First-principles data

Crystal & Space group & Case & Functional & Remark & Ionisation energy [eV] \\
\hline
WMo$_{2}$S$_{3}$Se$_{3}$ & Cm, monoclinic & atomically thin sheet, layer count 2 & PBE+D3(BJ) & doubtful & 4.88 \\